Computed values

Crystal, Space group, System, Functional, Remark, Result
tantalum selenide (TaSe2), R-3m, "sheet, N = 2 layers", r2SCAN+D3(BJ), -, density of states within about 0.2 eV of the Fermi energy 0.557 states/eV per atom
FeNi2 intermetallic, I4/mmm, "(110)-oriented surface, t_film = 3.5 Å", r2SCAN+rVV10, -, calculated band-gap energy 0.00 eV
tantalum niobium carbide (TaNb5C6), R32, "substitutional oxygen impurity at the carbon site (OC) (site 3 of 3), 1/12 substitution", DFT (PBEsol), -, substitution energy -2.47 eV
zirconium zinc nitride (Zr3ZnN), Cmcm, "(110)-oriented surface, t_film = 9.5 Å", DFT (r2SCAN), -, work function 3.23 eV
V3Pd5 intermetallic, Cmmm, "neutral palladium antisite on the vanadium site (Pd_V) (next to 8 Pd and 4 V), 32-atom cell, V-rich growth conditions", DFT (r2SCAN), "doubtful: the cells may be in different spin or electronic states, so their differences needn't come from the stated change", defect formation energy -0.79 eV
lanthanum bismuth telluride (La3Bi2Te), P-3m1, "(11-20)-oriented surface, t_film = 9.2 Å", r2SCAN+rVV10, -, E_surf 1.03 J m-2
In7N2P3As2, Cm, "substitutional tin impurity at the arsenic site (SnAs) (site 1 of 2), 25% Sn doping", hybrid DFT (HSE06), -, calculated HOMO-LUMO energy gap ΔE_HL 0.000 eV
Cd2PbGeP4, I-4, -, MS2, -, formation energy from the elements 0.06 eV atom⁻¹
Mn3NiSn8 intermetallic, P422, -, DFT (PBEsol), not the ground state, average volume per atom 18.6 Å³ per atom
titanium cobalt iridium germanide (Ti2CoIrGe2), Pmc21, -, DFT (r2SCAN), -, formation energy from the elements -0.67 eV atom⁻¹
Ca3Mg4Ge4, C2/m, "neutral Mg vacancy, 33-atom cell", hybrid DFT (HSE06), -, density of states within about 0.4 eV of the Fermi energy 0.174 states/eV per atom
copper gallium oxide (CuGa5O8), F-43m, -, DFT (PBEsol), -, density of states within about 0.4 eV of the Fermi energy 0.446 states/eV per atom; spin polarisation near the Fermi level -14.20 %; highest spin moment of any atom 0.113 μ_B
magnesium cobalt arsenide (MgCoAs), Pnma, "(110)-oriented surface, t_film = 8.4 Å", DFT (PBEsol), -, total magnetic moment per atom 0.09 Bohr magnetons per atom
ordered CdS0.875Se0.125, R3m, "neutral interstitial cadmium (Cd_i), periodic cell with 48 atoms", hybrid DFT (HSE06), -, calculated maximum bandgap in the neighbourhood of the Fermi energy 1.042 eV; calculated HOMO-LUMO energy gap ΔE_HL 0.497 eV
CsCl-type ThSb, -, -, v2-sregTM, -, calculated band-gap energy 0.00 eV
MoCo5 intermetallic, P-62m, "(10-10)-oriented surface, t_film = 15.1 Å", r2SCAN+rVV10, doubtful, density of states within about 0.2 eV of the Fermi energy 1.016 states/eV per atom; spin polarisation near the Fermi level -33.72 %; highest spin moment of any atom 1.894 μ_B